Computed values

When Ga6P5N (P31m) is calculated with PET-OMat-S (machine-learned potential), the volume is 19.1 Å³/atom. When S substituting for Te (site 3 of 3) in BiSb3Se3Te3 (Cm) (1 in 9) is calculated with PBEsol+D3(BJ), the calculated widest gap near the Fermi level is 0.326 eV and the calculated gap between filled and empty levels is 0.326 eV. We ran r2SCAN+D3(BJ) on a sheet of Bi3SbTe6 (Cm) (2 layers) and found that its cleavage energy is 0.32 J/m2. When MoRe₃S₄Te₄ (R3m) is calculated with r2SCAN meta-GGA (remark: doubtful), the density of states within about 0.4 eV of the Fermi level is 0.252 states/eV per atom. We ran DFT-LDA on the (11-20) facet of In₄AlP₃As₂ (R3m) (6.2 Å thick film) and found that its ionization potential is 5.37 eV. When TiZrC₂ (P4/mmm) is calculated with r2SCAN+D3(BJ)-ATM, the density of states within about 0.2 eV of the Fermi level is 0.131 states/eV per atom. We ran DFT (PBE) on the (11-20) facet of hexagonal-diamond Ge (10.0-Å-thick slab passivated with hydrogen) and found that its ionization potential is 4.41 eV. We ran r2SCAN+rVV10 on a cadmium-on-aluminum substitution (CdAl) (next to 4 Cu and 4 Ir) in IrCoCuAl₃ (P4mm) (substituted fraction x = 1/12) (remark: doubtful: it includes the strain energy of another functional's geometry) and found that its substitution energy is 1.70 eV. We ran DFT (PBEsol) on Ge₅S₂Te₃ (Cm) and found that its electron effective mass is 0.17 m_e. When the (001) facet of ε-Au₃In (10.3 Å thick film) is calculated with DFT (PBEsol), the calculated band gap is 0.00 eV. We ran r2SCAN meta-GGA on the (110) facet of LuNbO₄ (I4₁/amd) (10.1 Å thick film) and found that its ionization potential is 7.74 eV. When a neutral S vacancy in galena (PbS) (Fm-3m) (32-atom cell, S-rich) is calculated with DFT (PBE) (remark: doubtful), the formation energy is 2.24 eV. When Si substituting for Ga (site 3 of 3) in InGa3O6 (R3) (1 in 12) is calculated with SevenNet-0 (machine-learned potential), the substitution energy is -1.21 eV. When the (100) surface of FeCoSi2 (P21) (4.4 Å film) is calculated with DFT-LDA, the magnetic moment is 0.50 μB/atom. We ran DFT (PBEsol) on a cadmium-on-indium substitution (CdIn) in β-W-type Nb₃In (substituted fraction x = 1/8) and found that its density of states within about 0.4 eV of the Fermi level is 1.300 states/eV per atom. When the (11-20) surface of alpha-MoB2 (P6/mmm) (7.6 Å film) is calculated with rev-vdW-DF2, the density of states within about 0.2 eV of the Fermi level is 0.646 states/eV per atom. When a neutral Mn vacancy in B20 MnSi (P213) (32-atom cell, Mn-rich) is calculated with r2SCAN meta-GGA, the formation energy is 1.85 eV. When a neutral O interstitial in BaSrHf2O6 (Cmmm) (30-atom cell) is calculated with BLYP, the calculated widest gap near the Fermi level is 2.454 eV and the calculated gap between filled and empty levels is 1.100 eV. We ran r2SCAN+rVV10 on a sheet of SnGeSb4Te8 (Cm) (1 layer) (remark: doubtful) and found that its ionization potential is 4.73 eV. When CuZn₂ScS₄ (I-42m) is calculated with PET-OMat-S+D3(BJ) (machine-learned potential), the volume is 19.9 Å³/atom. When TiCoBi (F-43m) is calculated with HSEsol, the calculated band gap is 1.16 eV. When the (0001) facet of Fe₃Ni₂ (R-3m) (4.0 Å thick film) is calculated with vdW-DF2, the work function is 4.62 eV. We ran rev-vdW-DF2 on a two-dimensional structure of GeBi₂S₂Te₂ (R3m) (2L) and found that its cleavage energy is 0.35 J/m2. When the (110) facet of δ′-Ti₂N (4.4 Å thick film) is calculated with DFT (PBEsol), the surface energy is 2.99 J/m2. We ran optB88-vdW on a neutral germanium vacancy defect (VGe) in Si₇Ge (Cm) (32-atom simulation cell, Si-rich chemical potentials) (remark: doubtful: it includes the strain energy of another functional's geometry) and found that its formation energy is 3.31 eV. We ran r2SCAN+rVV10 on Pb2Ti2O5S (Amm2) and found that its formation energy is -2.33 eV/atom. We ran DFT-LDA on an oxygen-on-nitrogen substitution (ON) (site 2 of 4) in YSc₄GaN₆ (P2/m) (substituted fraction x = 1/12) and found that its calculated widest gap near the Fermi level is 0.328 eV and its calculated gap between filled and empty levels is 0.000 eV. We ran PBE+D3 on the (100) facet of BeCdSn₂P₄ (I-4) (5.7 Å thick film) and found that its ionization potential is 4.47 eV. We ran r2SCAN+D3(BJ) on Hf₂TiS₆ (P-1) and found that its volume is 21.2 Å³/atom. We ran r2SCAN+D3(BJ)-ATM on an antimony-on-bismuth substitution (SbBi) (site 6 of 8) in Bi₈TeSe₃ (P3m1) (substituted fraction x = 1/32) (remark: doubtful: it includes the strain energy of another functional's geometry) and found that its substitution energy is -0.06 eV. We ran DFT (PBE) on a film, in (001) orientation, of CdO (≈7-Å-thick layer) (remark: doubtful) and found that its work function is 4.89 eV. We ran DFT (PBEsol) on the (001) facet of Mg₃Ru₂ (P4₁32) (7.0 Å thick film) (remark: doubtful: it includes the strain energy of another functional's geometry) and found that its surface energy is 1.54 J/m2.